* La2AsTe (R3m), I substituting for Te, 1 in 13: PET-MAD-S 1.6 (machine-learned potential) ΔE_sub 0.6 eV
* Sr2SnO4 (#138), Si_{Sn} defect, 1-in-4 replacement: PBEsol ΔE_sub -2.9 eV
* 1T-ZrTe2 (#164), Fe_{Zr} defect, 1-in-9 replacement: r2SCAN+rVV10 ΔE_sub 3.8 eV
* Rh2In2Sn (#127), Si_{Sn} defect, 1-in-6 replacement: BEEF-vdW ΔE_sub 0.1 eV
* Ba5Au2Ga (Fmmm), Ag substituting for Au, 1 in 8: vdW-DF-C09 (remark: doubtful: it includes the strain energy of another functional's geometry) ΔE_sub 0.9 eV
* Mg3Nb6O11 (#164), Li_{Mg} defect (4-fold site), 1-in-9 replacement: PBEsol ΔE_sub 0.8 eV
* Ti5NbCo6 (C2/m), Cu substituting for Co (next to 5 Co, 2 Nb and 6 Ti), 1 in 12: PBEsol (remark: doubtful: it relaxed to a cell whose proportions differ from the given one's by over 8%) ΔE_sub 0.7 eV
* Zr2TiGeO8 (#82), Al_{Ge} defect, 1-in-4 replacement: r2SCAN+rVV10 ΔE_sub -1.0 eV
* In3Ga3N5As (#8), O_{N} defect (site 4 of 5), 1-in-15 replacement: HSE06 (remark: doubtful: it includes the strain energy of another functional's geometry) ΔE_sub -2.2 eV
* CuCo3Ni2S8 (#160), Mn_{Ni} defect (4-fold site), 1-in-4 replacement: LDA (remark: doubtful: it includes the strain energy of another functional's geometry) ΔE_sub 0.4 eV
* Ga2SeTe2 (Cc), P substituting for Se, 1 in 6: MACE-MPA-0 (machine-learned potential) ΔE_sub 1.7 eV
* Cs2GeAs2 (Ibam), Te substituting for As, 1 in 12: r²SCAN ΔE_sub -0.1 eV
* 2H-TaS2, Zr_{Ta} defect, 1-in-8 replacement: rVV10 ΔE_sub -0.7 eV
* B2 VRu (Pm-3m), Lu substituting for V, 1 in 16: HSE06 ΔE_sub -0.1 eV
* Hf5Ge3 (#193), In_{Ge} defect, 1-in-12 replacement: r2SCAN-L (remark: doubtful: it includes the strain energy of another functional's geometry) ΔE_sub 1.6 eV
* Y3RhPd2Sn3 (#157), Bi_{Sn} defect, 1-in-9 replacement: r2SCAN+SOC (remark: doubtful: it includes the strain energy of another functional's geometry) ΔE_sub 0.5 eV